At the HSE06 hybrid DFT level, a neutral O vacancy defect (site 3 of 3) in KTO (KTaO3) (Cmmm, #65) (30-atom simulation cell, with respect to the elemental phases) (remark: doubtful: it includes the strain energy of another functional's geometry) shows a formation energy of 6.62 eV.
According to DFT (PBEsol), a neutral Ti-on-Cu antisite in Heusler InCu2Ti (Fm-3m, #225) (32-atom simulation cell, with respect to the elemental phases) has a formation energy of 0.77 eV.
At the MACE-MPA-0 (machine-learned potential) level, a neutral Ge-on-Al antisite in Al3AgLa3Ge2 (P31m, #157) (27-atom simulation cell, with respect to the elemental phases) shows a formation energy of -0.03 eV.
At the r2SCAN meta-GGA level, a neutral Mo-on-Cu antisite in Cu6MoO8 (Pm-3) (30-atom cell, from the pure elements) (remark: doubtful: the cells may be in different spin or electronic states, so their differences needn't come from the stated change) shows a formation energy of -1.19 eV.